SiH3(NiPr2) on Mo(110) precovered with 0.5 ML O in threefold hollow sites, (2×1) cell, adsorbed as the whole molecule, 0.89 per square nanometre by vdW-DF2 (remark: at best metastable, as a reacted form is lower in r2SCAN+rVV10) -> shortest bond from adsorbate H to surface Mo 2.05 angstrom